Calculated properties

Formula & Case & Theory & Remark & Shortest interfacial C-Ru bond, adsorbate C to substrate Ru [Å] & Largest Δr(C–N) upon adsorption [Å] \\
\hline
1,3-dimethylimidazol-2-ylidene adsorbed on Ru(0001), with a full layer of H in fcc hollows & adsorbed as the whole molecule, 0.99 per square nanometre & r²SCAN+rVV10 & at best metastable, as a reacted form is lower in r2SCAN+rVV10 & 2.06 & 0.014 \\